[G0W0@ωB97X-D3(BJ)//ωB97X-D3(BJ)] gaseous Hdmae, name: 2-dimethylaminoethanol (remark: not checked against measurements): binding energy of occupied level 14, counted from the highest, with levels of like energy grouped = 21.5 eV, binding energy of occupied level 15, counted from the highest, with levels of like energy grouped = 23.2 eV, binding energy of occupied level 16, counted from the highest, with levels of like energy grouped = 24.0 eV, binding energy of occupied level 17, counted from the highest, with levels of like energy grouped = 28.8 eV, binding energy of occupied level 18, counted from the highest, with levels of like energy grouped = 31.5 eV